reaction IrO(cod)* → Ir(cod)* + O* on Ir(111), cod: 1,5-cyclooctadiene | rev-vdW-DF2 (remark: this method missed its lab check) | activation barrier from the adsorbed reactant: 0.07 eV
SiHOC(CH₃)(CHC(CH₃)(O))* → SiH* + acac* on Ni(111), acac: acetylacetonate | r2SCAN+rVV10//rev-vdW-DF2 (remark: the same calculation in rev-vdW-DF2 missed its lab check) | activation barrier from the adsorbed reactant: 0.71 eV
the reaction MoO2(acac)2* → MoO2(acac)* + acac* on Mo(321), acac: acetylacetonate | RPBE//rev-vdW-DF2 (remark: the barrier may be far too high, as the path may not begin at the reactant's lowest pose; the saddle is mainly another motion than the bond's breaking) | activation barrier from the adsorbed reactant: 1.09 eV | energy of the transition state relative to the gas-phase reactant: -2.19 eV
the reaction RhCl(CO)* → RhCl* + CO* on Al/Rh-terminated RhAl(110) | r2SCAN+rVV10//rev-vdW-DF2 (remark: the same calculation in rev-vdW-DF2 missed its lab check) | activation barrier from the adsorbed reactant: 0.84 eV
dissociation of adsorbed cyclo[C(CH₂CH₃)(SiCl₃)CHCHCHCH] into adsorbed EtCp and SiCl₃ on the Ru/Si-terminated (110) surface of CsCl-type RuSi | optB88-vdW//rev-vdW-DF2 (remark: the same calculation in rev-vdW-DF2 missed its lab check; a much lower path may exist) | activation barrier from the adsorbed reactant: 1.23 eV | energy of the transition state relative to the gas-phase reactant: 0.31 eV
dissociation of adsorbed Al(N(CH₃)₂)(CH₃) into adsorbed Al(N(CH₃)₂) and CH₃ on Al-terminated Al₃Ti(110) | optB88-vdW//rev-vdW-DF2 (remark: the same calculation in rev-vdW-DF2 missed its lab check) | activation barrier from the adsorbed reactant: 1.23 eV
reaction Co(tmeda)Cl* → Co(tmeda)* + Cl* on Al/Co-terminated CoAl(110), tmeda: tetramethylethylenediamine | optB88-vdW//rev-vdW-DF2 (remark: the same calculation in rev-vdW-DF2 missed its lab check; the program warned about an electronic state) | activation barrier from the adsorbed reactant: 0.04 eV
loss of one Br atom from adsorbed AlBr₃ to the W(110) surface, leaving AlBr₂* and Br* | RPBE//rev-vdW-DF2 (remark: a pose with a barely broken bond is lower) | activation barrier from the adsorbed reactant: 0.02 eV
SiCl₃CH₃* → SiCl₂CH₃* + Cl* on Si-terminated HfSi(210) (b < c < a) | r2SCAN+rVV10//rev-vdW-DF2 (remark: the same calculation in rev-vdW-DF2 missed its lab check) | activation barrier from the adsorbed reactant: 0.36 eV | energy of the transition state relative to the gas-phase reactant: -0.39 eV
dissociation of adsorbed CNH into adsorbed CN and H on the Ni/Si-terminated NiSi(111) surface | rev-vdW-DF2 (remark: this method missed its lab check) | activation barrier from the adsorbed reactant: 1.16 eV
the reaction RhF4* → RhF3* + F* on Si-terminated MnP-type RhSi(011) (axes b < a < c) | r2SCAN+rVV10//rev-vdW-DF2 (remark: the same calculation in rev-vdW-DF2 missed its lab check; the saddle is mainly another motion than the bond's breaking; further bonds break past the saddle) | activation barrier from the adsorbed reactant: 0.11 eV
loss of one O atom from adsorbed CO₂ to the Rh(211) surface, leaving CO* and O* | RPBE//rev-vdW-DF2 (remark: the reactant is unbound in this method, so this means little) | activation barrier from the adsorbed reactant: 0.57 eV
loss of one H atom from adsorbed CH₃CH(CH₃)OH to the Ru(0001) surface, leaving CH₃C(CH₃)OH* and H* | RPBE//rev-vdW-DF2 | activation barrier from the adsorbed reactant: 1.16 eV | energy of the transition state relative to the gas-phase reactant: 1.14 eV
the reaction Ti(N(CH3)2)Cp(NH)* → TiCp(NH)* + N(CH3)2* on N/Ti-terminated TiN(100) | RPBE//rev-vdW-DF2 | activation barrier from the adsorbed reactant: 1.67 eV
dissociation of adsorbed CHNH₂ into adsorbed CHNH and H on the Al/Sc-terminated Al₃Sc(111) surface | rev-vdW-DF2 (remark: this method missed its lab check) | activation barrier from the adsorbed reactant: 1.17 eV
dissociation of adsorbed CH₃C(CH)CH₂ into adsorbed CH₃C(CH)CH and H on the Al/Ir-terminated IrAl(110) surface | r2SCAN+rVV10//rev-vdW-DF2 (remark: the same calculation in rev-vdW-DF2 missed its lab check) | activation barrier from the adsorbed reactant: 0.36 eV